Calculations on an Al atom (bonded to 3 C, and to Ge of the surface) of intact adsorbed AlEt3 on Ge(100)-p(2×2) (clean, buckled dimers) (coverage = 0.78/nm2) with PBEsol ΔSCF on r2SCAN+rVV10 geometries (remark: its lab check passed, but had no case like this; its calibration, in a metal, may not carry over; at best metastable, as a reacted form is lower) yield an Al 2p3/2 core-level binding energy (CLBE, from the surface's pre-adsorption vacuum level, aligned to one measured peak) of 76.34 eV.
Calculations on a surface Al atom (bonded to H and 9 Al; 0.2 Å above the adsorbate-free surface's top heavy atom) beside the adsorbed product of the step N2H4 → NHNH2* + H* (N2H4 dissociates at a bond to H) on bare Al(111) surface (coverage = 0.91/nm2) with PBEsol ΔSCF on r2SCAN+rVV10 geometries (remark: its lab check passed, but had no case like this; the product may have lower forms) yield an Al 2p3/2 core-level binding energy relative to E_F (calibrated against one experimental peak) of 72.66 eV and an Al 2p3/2 BE shift from the substrate signal of 0.01 eV.
With r2SCAN ΔSCF on r2SCAN+rVV10 geometries, we obtain for a surface Al atom (bonded to 5 O, and to O of the adsorbate; 1.7 Å below the adsorbate-free surface's top heavy atom) beside intact adsorbed MeOH on hydroxylated α-Al2O3(1-102), with 4.1 terminal OH and 4.1 bridging OH per nm² (coverage 0.82 per nm²) (remark: its calibration, in a metal, may not carry over) an Al 2p3/2 core-level binding energy (CLBE, from the surface's pre-adsorption vacuum level, aligned to one measured peak) of 79.21 eV.
With PBEsol ΔSCF on r2SCAN+rVV10 geometries, we obtain for an Al atom (bonded to 2 C and Cl, and to 3 W of the surface) of intact adsorbed AlMe2Cl on bare W(110) surface (coverage = 0.88/nm2) (remark: its lab check passed, but had no case like this; its calibration, in a metal, may not carry over; at best metastable, as a reacted form is lower) an Al 2p3/2 core-level binding energy relative to E_F (calibrated against one experimental peak) of 72.70 eV.
With r2SCAN ΔSCF on r2SCAN+rVV10 geometries, we obtain for an Al atom (bonded to 3 C, and to N of the surface) of intact adsorbed AlEt3 on AlN(0001) with 75% NH₂ and 25% NH₃ on the top-layer Al sites (coverage = 1.00/nm2) (remark: its lab check passed, but had no case like this; the slab has an unscreened polarization field; the slab's own field lowers the top's lines by roughly 0.55 eV against the substrate's; its calibration, in a metal, may not carry over) an Al 2p3/2 core-level binding energy (CLBE, from the surface's pre-adsorption vacuum level, aligned to one measured peak) of 76.12 eV.
With HSE06 ΔSCF on r2SCAN+rVV10 geometries, we obtain for an Al atom (bonded to O and 2 C, and to O of the surface) of intact adsorbed AlMe2(OiPr) on OH-covered 4H-SiC (0001) face (one OH per topmost silicon atom) (coverage = 1.02/nm2) (remark: its lab check passed, but had no case like this; an idealized termination; its calibration, in a metal, may not carry over) an Al 2p3/2 core-level binding energy (CLBE, from the surface's pre-adsorption vacuum level, aligned to one measured peak) of 77.87 eV.
With PBEsol ΔSCF on r2SCAN+rVV10 geometries, we obtain for an Al atom (bonded to 3 C, and to O of the surface) of intact adsorbed AlMe3 on clean (1̄11)-oriented monoclinic HfO₂ surface (coverage = 0.76/nm2) (remark: its lab check passed, but had no case like this; its calibration, in a metal, may not carry over) an Al 2p3/2 core-level binding energy (CLBE, from the surface's pre-adsorption vacuum level, aligned to one measured peak) of 77.43 eV.
Calculations on an Al atom (in AlCl2; bonded to 2 Cl, and to 2 O of the surface) of the adsorbed product of the step O-H* + AlCl3 → O-AlCl2* + HCl on hydroxylated hexagonal (wurtzite) ZnO(101̄0) with terminal OH at 3.0, bridging OH at 3.0 and H₂O at 3.0 per nm² (coverage = 0.75/nm2) with PBEsol ΔSCF on r2SCAN+rVV10 geometries (remark: its lab check passed, but had no case like this; its calibration, in a metal, may not carry over; the product may have lower forms) yield an Al 2p3/2 core-level binding energy (CLBE, from the surface's pre-adsorption vacuum level, aligned to one measured peak) of 78.94 eV.